Calculated properties

Crystal	Case	Method	Remark	Infrared (IR) absorption intensity lost per simulation cell, as for one line of the same height [km/mol]
Q³ α-cristobalite SiO2(101) surface (4.9 SiOH nm⁻²)	loss peak (mostly the O-H stretch of OH bonded to Hf and Si) in the infrared difference spectrum (after less before, reacting groups only, field normal to the surface, 20 cm-1 line width) of the step Hf-O-H* + Ti(OMe)4 → Hf-O-Ti(OMe)3* + MeOH (earlier: HfCl4 binds at O-H and loses Cl as HCl, then H2O replaces the grafted group's Cl with OH, releasing HCl (three times)), cell covering 1.6 square nanometres	r²SCAN+rVV10	not checked against measurements; the product may have lower forms	14